DFT results

Calculations on B_Se in zinc selenide (charge -1, 2 unpaired electrons, no free-carrier scattering, 1e20 defects/cm³) with r2SCAN + T-matrix and Boltzmann transport (remark: this method missed its lab check on dopants that give free carriers; the defect's scattering is probably a little low; leaves out scattering by the defect's spin or reorientation) yield an average phonon-defect scattering rate at 0.5 THz due to force-constant changes only of 0.034 ns⁻¹, an average phonon-defect scattering rate at 1 THz due to force-constant changes only of 0.71 ns⁻¹, an average phonon-defect scattering rate at 1.5 THz due to force-constant changes only of 7.7 ns⁻¹, an average phonon-defect scattering rate at 2 THz due to force-constant changes only of 36 ns⁻¹ and an average phonon-defect scattering rate at 3 THz due to force-constant changes only of 41 ns⁻¹. Calculations on the B_C–B_C center in 3C-silicon carbide (F-43m) (3C polytype, charge -1, spin 1/2, about C2v symmetry) with PBEsol on HSE06 geometries yield a net spin magnetization summed over all B sites of 0.42 electrons, a net spin magnetization summed over all C sites of 0.31 electrons and a net spin magnetization summed over all Si sites of 0.28 electrons.